Calculations on the process LiI(g) + e⁻ → Li⁺(g) + I(g) + 2e⁻ with CCSD(T)//ωB97X-D3(BJ) (remark: not checked against measurements) yield a thermochemical threshold energy at 0 K of 8.87 eV.
With LAK ΔSCF on r²SCAN geometries, we obtain for a Zn atom (neighbours O at 1.93, 1.97, 2.05 and 2.05 Å; nearest metal Ga at 3.16 Å; 2.48 Å from the defect) at interstitial H (charge +1; as a hydroxyl; nearest metals Zn at 2.4 Å, Zn at 2.5 Å, Zn at 2.6 Å, In at 2.8 Å and In at 3.6 Å) in In-Ga-Zn oxide (amorphous, 4:2:3 metal atomic ratio) (remark: not checked against measurements; a learned potential made the glass; includes a lasting rearrangement of the glass; without the cell's charged background, about 0.2 eV higher per unit of positive charge) a core-level Zn 2p binding-energy shift (relative to its element's mean in the defect-free film) of 0.22 eV.
Calculations on CH2NC adsorbed on Sc/Si-terminated ScSi(010) (axes c < a < b) with RPBE//rev-vdW-DF2 (remark: the same calculation in rev-vdW-DF2 missed its lab check) yield a formation energy (against CH4(g), NH3(g) and H2(g)) of 3.84 eV.
Calculations on F trapped at a vacancy in Cu (Fm-3m) (F next to 12 Cu, including the vacancy's formation, F taken from HF with release of H2) with r²SCAN (remark: not checked against measurements; it has a very soft mode at the vacancy, so its vibrations are rough) yield a solution energy (with zero-point energy) of 1.99 eV.
With PBEsol ΔSCF on r²SCAN+rVV10 geometries, we obtain for a surface Al atom (bonded to 2 F and 3 O, and to O of the adsorbate; 0.8 Å below the adsorbate-free surface's top heavy atom; one of 2 alike) beside reacted atomic O (turned into FO (with F from the slab, on Al)) on fluorinated α-Al2O3(0001) surface with 15.3 bridging F atoms per nm² (surface coverage 0.73 nm⁻²) (remark: its lab check passed, but had no case like this; other products may be lower) a core-level Al 2p3/2 binding-energy shift (relative to the substrate's own line) of 0.17 eV.
With r²SCAN, we obtain for a Zn atom (bonded to 4 O; 3.07 Å from the defect) at an O vacancy holding one H (charge -1; as H on metal; the missing O was bonded to 2 Ga and 1 Zn; nearest metals In at 1.8 Å, Zn at 2.1 Å, Ga at 2.7 Å, In at 3.0 Å and Ga at 3.1 Å) in In-Ga-Zn oxide (amorphous, 1:1:2 metal atomic ratio) (remark: not checked against measurements; a learned potential made the glass; it may ionize in a larger cell; metals trap two of the electrons, and in HSE06 such forms are almost never as stable as charge +1; without the cell's charged background, about 0.2 eV higher per unit of positive charge; with the core hole its sign may differ) an initial-state Zn 1s binding-energy shift (relative to its element's mean in the defect-free film) of -0.22 eV and an initial-state Zn 1s binding-energy shift (relative to the same atom without the defect) of -0.14 eV.
With r²SCAN, we obtain for a Ga atom (bonded to 5 O at 1.89 to 1.99 Å) in amorphous-phase Ga2O3 (quenched structure 3, no defects) (remark: such values missed their lab check; a learned potential made the glass) a quadrupole coupling C_Q of ⁷¹Ga of 29.8 MHz and a field-gradient asymmetry η of 0.04.
With PBEsol ΔSCF on r²SCAN+rVV10 geometries, we obtain for a Cl atom (bonded to 3 W of the surface; one of 2 alike) of reacted SiH2Cl2 (split into SiH2 (on W) and 2 × Cl (on W)) on bare W(110) (coverage 0.88 per nm²) (remark: not checked against measurements; other products may be lower) a core-level Cl 2p3/2 binding-energy shift (relative to Cl bonded to Si in gaseous SiH2Cl2, after adding the adsorbate-free surface's work function) of -1.80 eV.
Calculations on an inhibitor layer of pivalic acid (bound by tBuCOOH → C5H9O* + O* + ½ H2) on clean Mo(110) surface (A = 1.54 nm² per cell) with r²SCAN+rVV10 (remark: this method missed its lab check on layers' densities and losses; the first product reacted further) yield a saturation coverage (until sites run out or further molecules gain over 2.0 eV less than the first) of 2.6 molecules per nm².
With PBEsol, we obtain for In_3 cluster on low-cristobalite SiO2(101) with 4.9 single silanol groups per square nanometre (adsorbed without reacting with the surface) (remark: the same calculation in r2SCAN+rVV10 missed its lab check; may include a change of the surface itself) an energy of the heaped or upright form less the flat-lying form of -0.01 eV.
With PBE0-D3(BJ)/SMD//B3LYP-D4, we obtain for Si–O bond cleavage by H3PO4 in the low-k organosilicate cluster model Si(CH3)(OH)2-OSiH3 in aqueous solution (associative attack at 1 molar etchant, with 3 more water molecules included explicitly) (remark: this method missed its lab check; the change with temperature is unreliable) a log10 of the Eyring rate per bond in s⁻¹ (80 °C, 1 mol/L of etchant) of -1.0 and a log10 of the Eyring rate per bond in s⁻¹ (160 °C, 1 mol/L of etchant) of -0.4.
With HSE06 on r²SCAN+rVV10 geometries, we obtain for polar orthorhombic (Pca21) ZrO2 with Y on 6.25% of the cation sites and Ta on 6.25% of the cation sites (εxx = εyy = 0% referred to the polar phase's (001) plane, this phase's own lowest-energy orientation, one SQS realization, Zr28Y2Ta2O64) (remark: not checked against measurements) a highest filled level relative to the polar Pca21 film's (aligned at the anions) of 0.00 eV and a lowest empty level relative to the polar Pca21 film's (aligned at the anions) of 0.00 eV.
With LDA, we obtain for Mg-doped m-HfO2 (P21/c), 3.12 cat% Mg, with 1.56% compensating O vacancies (zero pressure, one Hf31MgO63 SQS) (remark: not checked against measurements) a mean optical permittivity of 4.90.
With r²SCAN + T-matrix and Boltzmann transport, we obtain for a Ti_C center in 4H-carborundum (4H crystal, +2 charged defects at 1E20 cm^-3, Ti relaxes away from the C h-site, interstitial-like with an adjacent vacancy, no scattering by free electrons or holes, direction-averaged) (remark: this method missed its lab check on dopants that give free carriers; the defect's scattering is probably a little low) a lattice thermal conductivity at 200 K of 269 W/(m K), a lattice thermal conductivity at 400 K of 115 W/(m K) and a lattice thermal conductivity at 600 K of 79.4 W/(m K).
Calculations on a Zn atom (bonded to 4 O; 3.69 Å from the defect) at an O vacancy (charge +2; the missing O was bonded to 2 In, 1 Ga and 1 Zn; nearest metals In at 2.4 Å, In at 2.5 Å, Zn at 2.5 Å, Ga at 2.9 Å and Ga at 3.4 Å) in InGaZnO4 (amorphous, quench rate = 3 K/ps) with HSE06 on r²SCAN geometries (remark: such values missed their lab check; a learned potential made the glass; the sign means little, as η is near 1) yield a quadrupole coupling C_Q of ⁶⁷Zn of -35.7 MHz.
Calculations on the reaction Hf(NEtMe)4 → HfC12H32N4(H)* (in which the surface's O-H bond parts, with what it took from the surface in brackets; Hf(NEtMe)4 = tetrakis(ethylmethylamido)hafnium) at a full inhibitor layer of bis(dimethylamino)dimethylsilane (bound by SiMe2(NMe2)2 + H* → SiC4H12N* + C2H7N; 1.7 per nm²), less one molecule per cell, on OH-terminated amorphous HfO2 (6.7 OH nm⁻²) (1.19 nm² slab cell, gas phase at 10 Pa) with transition-state theory on r²SCAN+rVV10 (remark: not checked against measurements; a product has no bond to the surface, and might desorb; crowded by its periodic images; one patch of a glass that a learned potential made; the product can fall back, so it assumes a further step that takes 1 s; with estimated vibrations) yield a log10 of the net rate per site in s⁻¹, ignoring competing reactions (150 °C) of -2.9, a log10 of the net rate per site in s⁻¹, ignoring competing reactions (250 °C) of -5.8 and a log10 of the net rate per site in s⁻¹, ignoring competing reactions (350 °C) of -8.2.